crystal  symmetry  case  functional  remark  result
NASICON-type SrZr₄P₆O₂₄  -  Zr(Sr)  r2SCAN with HSE06 band edges  -  trap level Et − Ev (+1/+2) 3.47 eV; trap depth Ec − Et (+1/+2) 2.94 eV; trap level Et − Ev (0/+1) 4.28 eV; donor ionization energy (0/+1) 2.13 eV; acceptor ionization energy (-1/0) 5.87 eV; trap depth Ec − Et (-1/0) 0.54 eV
HfO₂  No. 29  Sr(Hf)-Si(Hf) associate  HSE06  some electrons of Si_Hf–Sr_Hf(-4) may be the host's own  trap level Et − Ev (-4/-2) 5.50 eV; trap depth Ec − Et (-4/-2) 0.59 eV
UNa₂TeO₇  No. 40  (010) surface plane, top layer a half-occupied layer of Na₂Te₂, then O and 2 O, from the bulk band edges  r2SCAN  -  electron affinity χ 3.2 eV
Cd₂HgSeS₂  No. 36  (110) surface plane, top layer HgCdSeS, then Cd₂S₂  r2SCAN+rVV10  -  displacement of surface mercury atoms away from the middle of the slab -0.37 angstrom; displacement of surface selenium atoms away from the middle of the slab 0.20 angstrom; displacement of surface sulfur atoms away from the middle of the slab 0.09 angstrom; displacement of surface cadmium atoms away from the middle of the slab -0.57 angstrom
Nb3TeI7  P3m1  O on I's site, site 3d at 0.83 0.17 0.74  r2SCAN+rVV10 with HSE06 band edges  -  300 K emission peak width (FWHM) for capture of a VBM hole by the -1 charge state 0.28 eV
alpha-quartz GeO₂  -  V(O)  PBE0  -  trap level Et − Ev (0/+2) 2.90 eV
Hf₃O₃N₂  No. 8  V(N), 2a site (0.16, 0, 0.51), most favorable growth conditions for the defect  r2SCAN with HSE06 band edges  further charges may be stable  formation energy (charge -3, Fermi level at VBM) 15.91 eV
GaSBr  Pca21  -  r2SCAN+rVV10  -  nearest-neighbour Ga–Br distance 2.28 angstrom; nearest-neighbour Ga–S distance 2.30 angstrom
SnSe2  R-3m  (01-18) surface, ending in Se (out of SnSe2) over SnSe (out of SnSe2) and SnSe2  r2SCAN+rVV10  -  surface formation energy 0.4 J/m²
rhombohedral Al₄C₃  -  Cᵢ  HSE06  -  acceptor ionization energy (-1/0) 1.34 eV; trap depth Ec − Et (-1/0) 0.81 eV; trap level Et − Ev (-2/-1) 1.53 eV; trap depth Ec − Et (-2/-1) 0.63 eV
ordered Mg₀.₅Cd₀.₅O  No. 8  -  r2SCAN with HSE06 band edges  -  depth of the n-type pinning level below EC -1.87 eV
BaTi5O11  P21/c  interstitial Ti, in the growth that favours it most  r2SCAN with HSE06 band edges  further charges may be stable  ΔHf (EF = E_VBM + Eg/2) -5.20 eV
CuLi₂O₂  No. 71  (101) surface plane, top layer Cu, then Li, from the bulk band edges  HSE06  -  electron affinity χ 2.6 eV
clinopyroxene CaZnGe2O6  C2/c  Eu on Ca's site  r2SCAN with HSE06 band edges  -  ZPL (h⁺ capture at q = 0) 3.00 eV; Franck–Condon shift for hole capture at charge 0 0.65 eV; ⟨ħω⟩ (h⁺ capture, initial q = 0) 53 meV; lower bound on the electron–phonon coupling strength (Huang–Rhys S) for hole capture at defect charge 0 12.2; classical hole capture barrier (q = 0) 2.13 eV; emission peak energy for radiative hole capture in charge state 0 2.35 eV
TlF  No. 57  (201) surface plane, top layer Tl, then F, from the bulk band edges  HSE06  -  VBM depth below vacuum 6.2 eV
Ti2AlC  R-3m  neutral C vacancy, C-rich  r2SCAN  -  E_f 3.2 eV
half-Heusler PdYSb  -  (100) surface plane, top layer Pd, then YSb, from the bulk band edges  r2SCAN  -  electron affinity χ 3.4 eV
ZnC₄N₆  No. 62  -  r2SCAN+rVV10  -  energy of exfoliation 11.5 meV/Å^2; exfoliation energy 61 meV atom⁻¹; monolayer ionization energy 7.02 eV; monolayer electron affinity 1.44 eV
Mg3HgSe4  P-43m  interstitial Mg  r2SCAN+rVV10 with HSE06 band edges  further charges may be stable  trap level Et − Ev (0/+2) 2.15 eV; trap depth Ec − Et (0/+2) 0.18 eV
monoclinic Al₂SrO₄  -  Mg(Al), 2a site at (0.29, 0.66, 0.81)  r2SCAN with HSE06 band edges  -  acceptor ionization energy (-1/0) 1.39 eV; trap depth Ec − Et (-1/0) 4.56 eV
BeZnSn2As4  I-4  interstitial H, in the growth that favours it most  r2SCAN with HSE06 band edges  -  ΔHf (EF = E_VBM + Eg/2) 1.78 eV
Pd₂MgLa₂  No. 127  (110) surface plane, top layer La, then 2 Mg  r2SCAN  -  electron work function 2.9 eV
ordered Mg₀.₂₅Hg₀.₇₅Se  No. 215  Seᵢ, at the defect's most favorable μ limit  r2SCAN+rVV10 with HSE06 band edges  further charges may be stable  formation energy (charge +4, Fermi level at VBM) 0.54 eV; formation energy (charge +3, Fermi level at VBM) 0.66 eV; formation energy (charge +2, Fermi level at VBM) 0.72 eV; formation energy (charge +1, Fermi level at VBM) 0.99 eV; formation energy (charge 0, Fermi level at VBM) 1.30 eV
WS2  -  B migration by the interstitial mechanism, bulk 2H, charge -1  CCSD(T) embedded in RPA+  The program warned of gap_may_close; The region's orbitals weren't clearly set apart from the rest in both structures, so the two regions may not be alike; The program warned of embedding_orbital_count_uncertain and gap_may_close; this method missed its lab check  ΔEm for migration in the (0 0 1) plane 1.34 eV
ordered CuGaSe₁.₅S₀.₅  No. 5  V(S)  HSE06  -  trap level Et − Ev (-2/-1) 1.41 eV; trap depth Ec − Et (-2/-1) 0.13 eV
C₇H₆Cl₂N₄  No. 14  Br(Cl), Wyckoff position 4e at (0.21, 0.54, 0.84), chemical potentials fixed by the host's decomposition products  r2SCAN+rVV10 with HSE06 band edges  -  ΔHf (EF = E_VBM + Eg/2) 1.27 eV
Ga₂CuRh  No. 67  (110) surface plane, top layer Ga2CuRh, then Ga2CuRh  r2SCAN  -  half the trace of the surface stress tensor (tensile positive) 3.0 N/m
AuY₄Te₃  No. 65  (010) surface plane, top layer Y, then 2 Te  r2SCAN+rVV10  -  electron work function 3.1 eV
Ni₈N  No. 225  (111) surface plane, top layer N, then 4 Ni and, on the other side, top layer 4 Ni, then 4 Ni  r2SCAN  -  averaged surface energy E_surf 1.92 J/m²; mean tensile surface stress averaged over in-plane directions 3.2 N/m
BaAsSe2F  P-1  -  HSE06  -  calculated monolayer band gap 2.41 eV
Ruddlesden-Popper SnSr₂O₄  No. 139  Li(Sr)  r2SCAN with HSE06 band edges  -  N_unpaired (q = +1) 0.00; N_unpaired (q = 0) 1; N_unpaired (q = -1) 0.00
Hf₃Lu₄O₁₂  No. 2  Hfᵢ, at the defect's most favorable μ limit  r2SCAN with HSE06 band edges  -  ΔHf (EF = E_VBM + Eg/2) 0.24 eV